1. amorphous InGaZnO4 of low density (5.53 g/cm³), O atom (bonded to 1 In and 2 Ga; 2.11 Å from the defect) at interstitial H (charge +1; as a hydroxyl; nearest metals In at 2.6 Å, In at 2.6 Å, Zn at 2.8 Å, Ga at 3.0 Å and Ga at 3.0 Å): r2SCAN (remark: not checked against measurements; a learned potential made the glass; without the cell's charged background, about 0.2 eV higher per unit of positive charge; with the core hole its sign may differ) initial-state O 1s binding-energy shift (relative to its element's mean in the defect-free film) 0.22 eV, initial-state O 1s binding-energy shift (relative to the same atom without the defect) 0.30 eV